Calculated properties

Ni3Si (space group Pm-3m), L12 structure, in shear on (111) along [11-2], other stresses relaxed by r²SCAN => strain normal to the plane (at 1.4% shear strain) 0.0 %, strain normal to the plane (at 3.5% shear strain) 0.1 %
GaP (space group F-43m), in shear on (111) along [-1-12], other stresses relaxed by r²SCAN => strain normal to the plane (at 1.4% shear strain) 0.0 %, strain normal to the plane (at 3.5% shear strain) 0.0 %, strain normal to the plane (at 7% shear strain) 0.1 %, strain normal to the plane (at 10.5% shear strain) 0.3 %, strain normal to the plane (at 14% shear strain) 0.6 %, strain normal to the plane (at 17.5% shear strain) 1.0 %
ZnS (space group F$\bar{4}$3m, No. 216), under (111)[11$\bar{2}$] shear, all other stress components relaxed by r²SCAN => strain normal to the plane (at 42% shear strain) -2.5 %, strain normal to the plane (at 45.5% shear strain) -2.7 %, strain normal to the plane (at 49% shear strain) -3.0 %, strain normal to the plane (at 52.5% shear strain) -3.2 %, strain normal to the plane (at 56% shear strain) -3.4 %, strain normal to the plane (at 59.5% shear strain) -3.7 %
Mo$_{3}$Al (space group Pm$\bar{3}$n, No. 223), Cr$_{3}$Si-type crystal, [100] shear loading on (011), cell otherwise free to relax by r²SCAN => strain normal to the plane (at 1.4% shear strain) 0.0 %, strain normal to the plane (at 3.5% shear strain) 0.0 %, strain normal to the plane (at 7% shear strain) 0.1 %, strain normal to the plane (at 10.5% shear strain) 0.2 %, strain normal to the plane (at 14% shear strain) 0.4 %, strain normal to the plane (at 17.5% shear strain) 0.6 %